Ge4SeS3 (P-1), interstitial Cu, an ordered alloy
functional: r2SCAN+rVV10 with HSE06 band edges
remark: a lower state may be missing
ZPL energy for hole capture by the -1 charge state: 0.96 eV
lattice relaxation energy for hole capture by the -1 charge state: 0.30 eV
avg. phonon energy (h⁺ capture at q = -1): 19 meV
lower limit of the Huang-Rhys parameter for hole capture at q = -1: 16.2
classical hole capture barrier from the configuration coordinate diagram (initial charge -1): 0.36 eV
free-to-bound emission linewidth at 300 K (hole capture in charge state -1): 0.30 eV

reaction Ir(MeCp)(cod)(g) + 9/2 CH3CH(CH3)OH(g) → Ir(s) + 9/2 CH3C(CH2)OH(g) + 7 C2H4(g), cod: 1,5-cyclooctadiene
functional: optB88-vdW//rev-vdW-DF2
remark: this method missed its lab check, putting depositions too far uphill
reaction energy (electronic): 6.79 eV
free energy of reaction, ΔG_r, at 200 °C and a partial pressure of 1 bar for each gas: 1.02 eV
free energy of reaction, ΔG_r, at 300 °C and a partial pressure of 1 bar for each gas: -0.05 eV
free energy of reaction, ΔG_r, at 400 °C and a partial pressure of 1 bar for each gas: -1.12 eV

vanadium aluminum carbide (V₂AlC) (P6₃/mmc, no. 194), vacancy-mediated tin diffusion, substitutional on the Al site, paired with V_Al
functional: RPBE on r2SCAN geometries
remark: not checked against measurements; activation energies built on it missed their lab check
in-plane migration barrier, (001) plane: 0.77 eV
energy of the highest solute–vacancy exchange transition state above the lowest-energy solute–vacancy pair: 0.57 eV

CO adsorbate on RuSi(110) in the CsCl structure, terminated by both Ru and Si, carrying 14.4 preadsorbed Si per nm², in-plane cell area 0.97 nm²
functional: rev-vdW-DF2
remark: this method missed its lab check on clean surfaces; an adsorbed state may be short-lived
E_ads (negative if bound): -0.54 eV
change in E_ads with respect to the pristine surface (positive = less strongly bound): 1.23 eV

gas-phase ligand exchange Co(tmeda)Cl2 + Al(CH3)3 → Co(tmeda)(CH3)Cl + Al(CH3)2Cl, tmeda: tetramethylethylenediamine
functional: collision-limit rate theory on PBE0-D3(BJ)//ωB97X-D3(BJ)
remark: not checked against measurements; no saddle was found, and the real rate may be far lower
log10 k_∞ at 100 °C (upper limit, k_∞ in cm³ molecule⁻¹ s⁻¹): -13.1
log10 k_∞ at 200 °C (upper limit, k_∞ in cm³ molecule⁻¹ s⁻¹): -12.1
log10 k_∞ at 300 °C (upper limit, k_∞ in cm³ molecule⁻¹ s⁻¹): -11.4
log10 k_∞ at 400 °C (upper limit, k_∞ in cm³ molecule⁻¹ s⁻¹): -11.0

N diffusion along the coincidence interface of Ir(111) with N-terminated wurtzite AlN(000-1), 4:3 supercell match, relative rotation 30°, with the strain (1% and 1%) applied to AlN
functional: r²SCAN
remark: this method missed its lab check; an idealized interface
nitrogen interstitial migration energy in the [-101] direction: 0.95 eV
nitrogen interstitial migration energy in the [1-21] direction: 0.95 eV

bare alpha-Al₂O₃(0001), ligand transfer O* + PCl3 → O-PCl2* + Cl*, which hands Cl to a top Al atom (originally bonded to 3 O), surface area of 1.37 nm² per cell
functional: rev-vdW-DF2//r2SCAN+rVV10
remark: not checked against measurements
product energy relative to the isolated reactants, at the most favourable site found: -1.79 eV

In-Ga-Zn oxide (amorphous, 5:1:6 metal atomic ratio), O atom (bonded to 4 Zn at 1.90 to 2.05 Å), quenched sample no. 6, free of defects
functional: LAK on r2SCAN geometries
remark: such values missed their lab check; a learned potential made the glass; the sign means little, as η is near 1
¹⁷O C_Q: -2.82 MHz

monoclinic ZrO2 (P21/c), Tc on Zr's site, charge 0, spin 3/2, about C1 symmetry, nucleus: Zr with 7 O at 2.05 to 2.26 Å, 3.19 Å from the atom with the most spin
functional: DD-PBE0 on HSE06 geometries
Voronoi atomic spin population ρ: 0.003 electrons

zircon-type HfSiO₄, pair made of a fluorine dopant on an oxygen site and a phosphorus dopant on a silicon site (F_O–P_Si), charge -4, C1 symmetry, local vibrational mode: the 2nd highest of 3, mostly of atoms other than the defect's P and F, in a phonon gap
functional: HSE06 at r2SCAN's lattice
remark: its lab check passed, but had no case like this; may lie within the host's longitudinal optical band
ω_harm: 711 cm⁻¹

tetragonal (P42/nmc) Hf0.5Zr0.5O2 with Eu on 12.5% of the cation sites and compensating vacancies on 3.12% of the O sites, stress-free, one quasi-random Hf14Zr14Eu4O62 cell
functional: HSE06
remark: the same calculation in r2SCAN+rVV10 missed its lab check; the tetragonal cell is distorted, and is tetragonal only on average; nearer to cubic than to tetragonal
one third of the trace of the static dielectric tensor at fixed strain: 30.2
lowest eigenvalue of the clamped static dielectric tensor: 25.6
middle eigenvalue of the static dielectric tensor at fixed strain: 30.3
highest principal static relative permittivity at constant strain: 34.6

GaSb (space group F-43m) doped with Te to 1.1×10²¹ cm⁻³ (6.25% substitution of Sb), periodically arranged neutral impurities, cell dimensions from r2SCAN+rVV10 for the undoped crystal, no spin-orbit interaction
functional: LAK on r2SCAN geometries
remark: not checked against measurements
conduction valley offset ΔE_L from the band edge (undoped host): 0.132 eV
conduction valley shift (E_L − E_c)_doped − (E_L − E_c)_undoped: 0.048 eV
position of the conduction band's Δ minimum (k = 0.81 ΓX) with respect to E_c before doping: 0.467 eV
doped-minus-undoped energy of the conduction valley at fraction 0.81 along Γ–X, each referenced to its own band edge: 0.061 eV

reaction H2* → 2 H* on Ru(10-15) precovered with 1.2 cymene per nm², 1.69 nm² cell, cymene: p-cymene
functional: RPBE//rev-vdW-DF2
remark: not checked against measurements; an adsorbed state may be short-lived; it may split as it lands
reaction energy with each species adsorbed separately: -1.04 eV

Al₃Zr intermetallic (I4/mmm, no. 139), isolated [110] nanowire with a diameter of 1.36 nm, made, D0₂₃ structure, 48 atoms per repeat unit, composition Al₃₆Zr₁₂, 300 K, current along the wire axis
functional: PBEsol + non-self-consistent spin-orbit coupling on rescaled r2SCAN geometries
remark: not checked against measurements; functionals differ widely on its moments; its moments gain little, and may vanish with more k-points; run without spin, though it may be magnetic
ballistic conductance: 5.29 G₀
Sharvin conductance per unit area: 0.282 ×10¹⁵ S/m²
ballistic conductance per area normalized to the bulk value: 0.650
σ/σ_bulk (same constant τ): 0.186

hafnium nitride (HfN) (Fm-3m, no. 225), under [111] uniaxial tensile stress
functional: GGA-PBEsol
remark: the same calculation in r2SCAN missed its lab check; in r2SCAN an instability sets in before the peak
tensile σ_ideal (first true-stress peak): 97.7 GPa

lone Mn adatom on 1.5% biaxially compressed Rh(111)
functional: transition-state theory on r2SCAN+rVV10 with PBEsol's prefactor
remark: not checked against measurements; the slab's magnetism may be an artefact; only a scale, as the barrier is under 3 kT
jump rate per path along the easiest diffusion direction at 250 °C: 2.1e+11 s⁻¹
jump rate per path along the easiest diffusion direction at 400 °C: 3.4e+11 s⁻¹

4H-SiC (P6₃mc, no. 186), pair made of a phosphorus dopant on a silicon site and the nitrogen interstitial (P_Si–Nᵢ), 4H, q = +1, C1 defect symmetry
functional: r²SCAN
nitrogen–carbon bond distance in the defect center: 1.364 Å
mean separation of the defect's phosphorus atom from 3 neighbouring carbon atoms: 1.773 Å
net integrated spin magnetization: 1 μ_B

amorphous gallium-zinc oxide (1:5 Ga:Zn), O atom (bonded to 1 Ga and 3 Zn; 3.00 Å from the defect) at an O vacancy holding one H (charge -1; as H on metal; the missing O was bonded to 2 Ga and 1 Zn; nearest metals Ga at 1.4 Å, Ga at 1.6 Å, Zn at 1.7 Å, Zn at 3.2 Å and Zn at 3.3 Å)
functional: LAK on r2SCAN geometries
remark: such values missed their lab check; a learned potential made the glass; it may ionize in a larger cell; metals trap two of the electrons, and in HSE06 such forms are almost never as stable as charge +1
¹⁷O C_Q: -1.84 MHz

gallium nitride (GaN) (P6₃mc, no. 186), decohesion at a (10-10) layer of interstitial hydrogen atoms, wurtzite-type, 1 H per planar primitive cell (6.04 at./nm²), electrically neutral cell, fracture through the 1.84 Å gap between atomic planes, Ga and N in the outermost layer of each face
functional: r²SCAN
normal traction T_n at rigid opening δ = 0.25 Å: 17.3 GPa
normal traction T_n at rigid opening δ = 0.45 Å: 20.2 GPa
normal traction T_n at rigid opening δ = 0.65 Å: 17.7 GPa
normal traction T_n at rigid opening δ = 0.9 Å: 10.7 GPa
normal traction T_n at rigid opening δ = 1.4 Å: 1.32 GPa
normal traction T_n at rigid opening δ = 2.2 Å: 0.48 GPa

tetragonal (P42/nmc) ZrO2 with Ca on 6.25% of the cation sites and compensating vacancies on 3.12% of the O sites, clamped to the polar phase's (001) plane at 0% biaxial strain, in its own lowest orientation, one quasi-random Zr30Ca2O62 cell
functional: r²SCAN
remark: not checked against measurements; the tetragonal cell is distorted, and is tetragonal only on average
smallest of the three pseudocubic lattice parameters: 5.101 Å
b_pc (a_pc ≤ b_pc ≤ c_pc): 5.151 Å
longest pseudocubic lattice constant: 5.239 Å

perovskite SrHfO₃:Sn (4 Sn_Hf per 8 f.u.), disorder modeled by one quasirandom supercell at zero stress
functional: GGA-PBEsol
remark: not checked against measurements
formation energy relative to 0.5 perovskite SrHfO₃ + 0.5 perovskite SrSnO₃: -36.1 meV per formula unit

ordered PbZr₀.₅Ti₀.₅O₃ (R3m, no. 160), copper interstitial (Cuᵢ)
functional: DD-RSH-CAM
remark: a lower state may be missing; less sure for a partly filled d or f shell; a charge may not be stable; this method missed its lab check
triple donor level (3+/2+) above E_v: 0.07 eV

Ti/Nb(110) (single adatom)
functional: RPBE
remark: the same calculation in r2SCAN+rVV10 missed its lab check on barriers; functionals disagree on its spin
lowest hopping diffusion barrier: 0.170 eV

Ge(100)(2×1) with 0.5 ML OH and 0.5 ML H paired on each dimer, with OH confined to one side of the row, C atom (in C5H2F6O2; bonded to 2 C and O) of reacted hexafluoroacetylacetone (enol) (turned into C5H3F6O3 (with OH from the slab, on Ge)), adsorbed at an areal density of 0.78/nm²
functional: PBEsol ΔSCF on r2SCAN+rVV10 geometries
remark: its lab check passed, but had no case like this; other products may be lower; less sure, as electrons probably drifted into a level that the hole pulls down
E_B(C 1s) (adsorbate-free surface E_vac = 0, calibrated to one experimental line): 291.71 eV

aluminum nitride (AlN), pair made of a germanium dopant on an aluminum site and the nitrogen vacancy (Ge_Al–V_N), total magnetization (μB): 0 for q = -2, 1 for q = -3
functional: HISS
remark: such values missed their lab check
Franck–Condon relaxation energy in charge state -2 after a vertical transition from charge state -3: 0.87 eV
Huang–Rhys factor in charge state -2, starting from the geometry of charge state -3: 24
ħω_eff, charge state q = -2, along the -2/-3 configuration coordinate: 31 meV
Franck–Condon relaxation energy in charge state -3 after a vertical transition from charge state -2: 1.15 eV
Huang–Rhys factor in charge state -3, starting from the geometry of charge state -2: 33
ħω_eff, charge state q = -3, along the -2/-3 configuration coordinate: 31 meV

In₂O₃ in the amorphous phase, In atom (bonded to 6 O; to 5 O without the defect; 2.52 Å from the defect) at interstitial H (charge -1; as a hydroxyl; nearest metals In at 2.5 Å, In at 2.7 Å, In at 2.9 Å, In at 2.9 Å and In at 3.1 Å)
functional: r²SCAN
remark: such values missed their lab check, which had only other elements; a learned potential made the glass; the structure isn't a minimum in HSE06; it may ionize in a larger cell; metals trap two of the electrons, and in HSE06 such forms are almost never as stable as charge +1
¹¹⁵In quadrupolar coupling constant C_Q: -136 MHz
EFG asymmetry parameter η: 0.63

CoCl₂(10-14) slab, reaction Co* + 2 Cl* + 2 Hdmae(g) → Co vacancy + Co(dmae)2(g) + 2 HCl(g) (dmae = 2-dimethylaminoethoxide) at a top Co atom (originally bonded to 5 Cl), surface area of 1.49 nm² per cell
functional: r2SCAN+rVV10
remark: this method missed its lab check on which materials etch
net reaction energy per atom removed: 2.49 eV

substitutional O at the N dangling-bond site (two Si neighbours) close to the Si₃N₄/GaN polar-face interfaces, interface 2, GaN (000-1) (N face)/amorphous Si₃N₄, d = 2.5 Å into the Si₃N₄
functional: HISS
remark: one site in one model; one charge is only metastable; the same calculation in HSE06 missed its lab check
defect transition level (-1/-2) above E_V of GaN: 4.09 eV

the third transition state in the aqueous cleavage of the Si-N bond of SiF2-NH in the ring SiF2NH(SiH2NH)3 (a cluster model of silicon nitride) by water, 3 further explicit waters, in pure water, associative path; at this point: H transfer
functional: B3LYP-D4/C-PCM
Si–N(leaving group) distance: 1.794 Å
abs(ν_imag): 606 cm⁻¹

Ni substitution for Al at the coincidence-lattice interface between RhAl(110) and O-terminated α-quartz SiO₂(0001), on the highest-compression Al site, 1 solute per 1.25 nm², 10:6 surface-cell ratio, 0° in-plane rotation, SiO₂ under 0.9% and -1.1% strain
functional: r²SCAN
remark: not checked against measurements; an idealized interface, with no sites tried inside the SiO2; the partner has distorted
energy of the segregated solute minus that of the solute on a substitutional site in bulk RhAl: 2.09 eV

ordered Hf₀.₅Zr₀.₅O₂ (Pc, no. 7), pair made of an aluminum dopant on a zirconium site and the hydrogen interstitial (Al_Zr–Hᵢ), total magnetic moment 1 μB for q = -1 and 0 μB for q = -2, metastable configuration at q = -1
functional: r2SCAN + one-dimensional multiphonon theory with HSE06 coupling
remark: one charge is never the lowest (negative U); from an extrapolated curve; such values missed their lab check badly, and real capture can be far faster
direct NMP electron capture cross section, 300 K, charge state -1: 1.5e-16 cm²

amorphous Ga-Zn oxide (Ga:Zn = 2:1), Ga atom (neighbours O at 1.84, 1.85 and 1.91 Å; H at 1.57 Å; nearest metal Zn at 2.96 Å; 1.57 Å from the defect) at interstitial H (charge -1; as H on metal; nearest metals Ga at 1.6 Å, Ga at 2.7 Å, Zn at 2.8 Å, Zn at 3.0 Å and Ga at 3.0 Å)
functional: r²SCAN
remark: such values missed their lab check; a learned potential made the glass; usually not the lowest form at this charge; includes a lasting rearrangement of the glass
⁷¹Ga quadrupole coupling constant (C_Q): 22.3 MHz
EFG asymmetry parameter η: 0.49